{"formula": "trigonal Bi4InSe7", "sg": "P-3m1, #164", "case": "(0001)-plane biaxial strain: +2%", "xc": "r²SCAN-L", "remark": "doubtful: the average over energy may be far from the value at the Fermi level itself, and can even change the other way", "density of states within about 0.4 eV of the Fermi energy [states/eV per atom]": 0.247}
{"formula": "monoclinic Rh6Ru2Cr", "sg": "C2/m, #12", "xc": "PBEsol", "remark": "without LO-TO splitting", "highest-frequency Γ mode without LO–TO splitting [cm⁻¹]": 267}
{"formula": "triclinic C12H4F4Cl2Se2", "sg": "P-1, #2", "case": "-0.5% uniaxial strain parallel to [010]", "xc": "r²SCAN+D3(BJ)", "theoretical Eg [eV]": 1.87}
{"formula": "tetragonal AlWGe", "sg": "I4mm, #107", "xc": "PBEsol+SOC", "density of states within about 0.2 eV of the Fermi energy [states/eV per atom]": 0.451, "average Fermi velocity [10⁵ m/s]": 3.940}
{"formula": "rhombohedral Bi2RuLiO6", "sg": "R3, #146", "xc": "r2SCAN", "remark": "not the ground state", "theoretical Eg [eV]": 0.41}
{"formula": "La6Sn3O2", "sg": "I4/mmm", "case": "+1.6% biaxial strain in the (001) plane", "xc": "BEEF-vdW", "volume per atom [A^3/atom]": 30.4}
{"formula": "trigonal Ta3NaK2O9", "sg": "P-3m1, #164", "case": "(0001)-plane biaxial strain: -0.8%", "xc": "MACE-MPA-0 (machine-learned potential)", "total energy per atom referenced to zero strain [meV per atom]": 1.654, "mean in-plane stress (negative in compression) [GPa]": -2.573}
{"formula": "rhombohedral DyNaO2", "sg": "R-3m, #166", "xc": "PBEsol", "density ρ [g/cc]": 6.603, "average nearest-neighbor distance [Å]": 2.338, "a-axis lattice constant [Å]": 3.387, "unit cell dimension c [Å]": 16.52, "average distance from the Na site to its 6 nearest neighbors [Å]": 2.515}
{"formula": "monoclinic TiTaSi4", "sg": "P2/c, #13", "case": "(100)-plane biaxial strain: +0.75%", "xc": "HSE06", "theoretical Eg [eV]": 0.00}
{"formula": "hexagonal ScSH", "sg": "P-6m2, #187", "xc": "HSE06", "theoretical Eg [eV]": 1.64}
{"formula": "BaTl2Se2O8", "sg": "R-3m", "xc": "vdW-DF-cx", "remark": "doubtful: it includes the strain energy of another functional's geometry", "formation energy from the elements [eV atom⁻¹]": -1.09}
{"formula": "rhombohedral BiInZnTe", "sg": "R3m, #160", "xc": "optPBE-vdW", "density of states within about 0.2 eV of the Fermi energy [states/eV per atom]": 0.053}
{"formula": "monoclinic V2ScO6", "sg": "C2/m, #12", "xc": "SevenNet-0 (machine-learned potential)", "volume per atom [A^3/atom]": 14.3}
{"formula": "rhombohedral SnCuO3", "sg": "R-3, #148", "xc": "PBEsol", "volume per atom [A^3/atom]": 11.3}
{"formula": "monoclinic Au2NaRb3P2", "sg": "Pm, #6", "xc": "PBEsol+D3(BJ)", "theoretical minimum direct band gap [eV]": 0.848}
{"formula": "InScN2", "sg": "Pmc21", "case": "on the lattice of InGaN2", "xc": "LDA", "theoretical minimum direct band gap [eV]": 2.599}